Calculated properties

crystal; symmetry; method; result
rubidium silver cerium chloride RbAg2CeCl8; P-1; r2SCAN+rVV10; "minimum silver–chlorine bond distance d_min 2.45 angstrom; minimum cerium–chlorine bond distance d_min 2.61 angstrom; minimum rubidium–chlorine bond distance d_min 3.27 angstrom"
Ag2TeS; Cm; r2SCAN+rVV10; "minimum silver–sulfur bond distance d_min 2.43 angstrom; minimum tellurium–sulfur bond distance d_min 2.48 angstrom"
intermetallic Ni2CuGa; Pmmn; DFT (r2SCAN); "minimum nickel–copper bond distance d_min 2.46 angstrom; minimum nickel–gallium bond distance d_min 2.46 angstrom"
K3Er2BiTe6; C2/m; r2SCAN+rVV10; "minimum erbium–tellurium bond distance d_min 3.07 angstrom; minimum bismuth–tellurium bond distance d_min 3.13 angstrom; minimum potassium–tellurium bond distance d_min 3.45 angstrom"
Zr2BN; Cmcm; DFT (r2SCAN); "shortest B–B distance 1.82 angstrom; minimum zirconium–nitrogen bond distance d_min 2.21 angstrom"
CmTaO4; P2/c; DFT (r2SCAN); "minimum tantalum–oxygen bond distance d_min 1.87 angstrom; closest curium–oxygen separation 2.36 angstrom"
Hg3H2As2O8; C2/c; r2SCAN+rVV10; "minimum hydrogen–oxygen bond distance d_min 1.03 angstrom; minimum arsenic–oxygen bond distance d_min 1.67 angstrom; minimum mercury–oxygen bond distance d_min 2.08 angstrom"
Cs3AcSb2O6; P-3m1; r2SCAN+rVV10; "minimum antimony–oxygen bond distance d_min 1.94 angstrom; minimum actinium–oxygen bond distance d_min 2.49 angstrom; minimum cesium–oxygen bond distance d_min 3.19 angstrom"
intermetallic TiNb2Pd; F-43m; DFT (r2SCAN); "shortest Nb–Nb distance 2.78 angstrom; minimum titanium–niobium bond distance d_min 2.78 angstrom; minimum titanium–palladium bond distance d_min 2.78 angstrom"
C9H12ClN3O4; P-1; r2SCAN+rVV10; "minimum hydrogen–nitrogen bond distance d_min 1.01 angstrom; minimum hydrogen–oxygen bond distance d_min 1.01 angstrom; minimum carbon–hydrogen bond distance d_min 1.08 angstrom; minimum oxygen–nitrogen bond distance d_min 1.23 angstrom; minimum carbon–oxygen bond distance d_min 1.25 angstrom; shortest C–C distance 1.37 angstrom"
Na3NdPm2Te6; C2/m; r2SCAN+rVV10; "minimum promethium–tellurium bond distance d_min 3.15 angstrom; minimum neodymium–tellurium bond distance d_min 3.17 angstrom; minimum sodium–tellurium bond distance d_min 3.22 angstrom"
BaBe2Cl6; C2/c; r2SCAN+rVV10; "minimum beryllium–chlorine bond distance d_min 1.97 angstrom; minimum barium–chlorine bond distance d_min 3.00 angstrom"
intermetallic CuInGa3; P21/m; DFT (r2SCAN); "minimum copper–gallium bond distance d_min 2.48 angstrom; minimum copper–indium bond distance d_min 2.82 angstrom"
C24H34N2O2Si2; P-1; r2SCAN+rVV10; "minimum hydrogen–carbon bond distance d_min 1.09 angstrom; minimum nitrogen–carbon bond distance d_min 1.34 angstrom; shortest C–C distance 1.39 angstrom; minimum carbon–oxygen bond distance d_min 1.42 angstrom; minimum silicon–oxygen bond distance d_min 1.68 angstrom"
C5H7BClNO2; Pc; r2SCAN+rVV10; "minimum hydrogen–oxygen bond distance d_min 0.98 angstrom; minimum hydrogen–nitrogen bond distance d_min 1.04 angstrom; minimum carbon–hydrogen bond distance d_min 1.08 angstrom; minimum boron–oxygen bond distance d_min 1.36 angstrom; shortest C–C distance 1.38 angstrom; minimum hydrogen–chlorine bond distance d_min 2.09 angstrom"
thorium plutonium fluoride ThPu2F11; Ibam; r2SCAN+U; "minimum plutonium–fluorine bond distance d_min 2.22 angstrom; minimum thorium–fluorine bond distance d_min 2.33 angstrom"
C16H8F3NS3; P-1; r2SCAN+rVV10; "minimum carbon–hydrogen bond distance d_min 1.08 angstrom; minimum carbon–nitrogen bond distance d_min 1.31 angstrom; minimum carbon–fluorine bond distance d_min 1.34 angstrom; shortest C–C distance 1.38 angstrom; minimum carbon–sulfur bond distance d_min 1.71 angstrom"
Ba2RhAs; P21/m; r2SCAN+rVV10; "minimum rhodium–arsenic bond distance d_min 2.52 angstrom; minimum barium–rhodium bond distance d_min 2.97 angstrom"
potassium nickel iron fluoride KNiFeF6; P312; r2SCAN+U; "minimum iron–fluorine bond distance d_min 1.95 angstrom; minimum nickel–fluorine bond distance d_min 2.01 angstrom; minimum potassium–fluorine bond distance d_min 2.66 angstrom"
Ti12NiAl3; P4/mmm; DFT (r2SCAN); "minimum titanium–nickel bond distance d_min 2.77 angstrom; shortest Ti–Ti distance 2.77 angstrom; minimum titanium–aluminum bond distance d_min 2.84 angstrom"
NaTlHgCl4; P21/m; r2SCAN+rVV10; "minimum mercury–chlorine bond distance d_min 2.47 angstrom; minimum sodium–chlorine bond distance d_min 2.75 angstrom; minimum thallium–chlorine bond distance d_min 3.02 angstrom"
titanium nickel platinum arsenide Ti3Ni2Pt2As4; Pm; DFT (r2SCAN); "minimum nickel–arsenic bond distance d_min 2.31 angstrom; minimum platinum–arsenic bond distance d_min 2.42 angstrom; minimum titanium–arsenic bond distance d_min 2.49 angstrom"
cesium magnesium tin bromide Cs2MgSnBr6; Fm-3m; r2SCAN+rVV10; "minimum magnesium–bromine bond distance d_min 2.66 angstrom; minimum tin–bromine bond distance d_min 2.91 angstrom; minimum cesium–bromine bond distance d_min 3.94 angstrom"
Y4Mo2Si3C3; C2/c; DFT (r2SCAN); "minimum molybdenum–carbon bond distance d_min 2.12 angstrom; shortest Si–Si distance 2.40 angstrom; minimum yttrium–carbon bond distance d_min 2.44 angstrom"
Sr2Rh12P7; P-3; DFT (r2SCAN); "minimum rhodium–phosphorus bond distance d_min 2.29 angstrom; minimum strontium–phosphorus bond distance d_min 3.06 angstrom"
KSrIrH6; F-43m; DFT (r2SCAN); "minimum iridium–hydrogen bond distance d_min 1.67 angstrom; minimum potassium–hydrogen bond distance d_min 2.75 angstrom; minimum strontium–hydrogen bond distance d_min 2.75 angstrom"
vanadyl arsenate; Cc; DFT (r2SCAN); "minimum vanadium–oxygen bond distance d_min 1.57 angstrom; minimum arsenic–oxygen bond distance d_min 1.67 angstrom"
intermetallic CaAuIn4; Cmcm; DFT (r2SCAN); "minimum gold–indium bond distance d_min 2.80 angstrom; shortest In–In distance 3.02 angstrom; minimum calcium–indium bond distance d_min 3.18 angstrom"
intermetallic Sc2ZnGa; Fm-3m; DFT (r2SCAN); "minimum scandium–gallium bond distance d_min 2.88 angstrom; minimum scandium–zinc bond distance d_min 2.88 angstrom"
barium osmium hydride BaOsH9; P63/mmc; DFT (r2SCAN); "minimum osmium–hydrogen bond distance d_min 1.67 angstrom; minimum barium–hydrogen bond distance d_min 2.70 angstrom"
calcium rhodium gallium germanide Ca2Rh5Ga2Ge; P4/mbm; DFT (r2SCAN); "minimum rhodium–gallium bond distance d_min 2.45 angstrom; minimum rhodium–germanium bond distance d_min 2.60 angstrom; minimum calcium–gallium bond distance d_min 2.85 angstrom"
RbCuHfTe3; P21/m; r2SCAN+rVV10; "minimum copper–tellurium bond distance d_min 2.61 angstrom; minimum hafnium–tellurium bond distance d_min 2.79 angstrom; minimum rubidium–tellurium bond distance d_min 3.58 angstrom"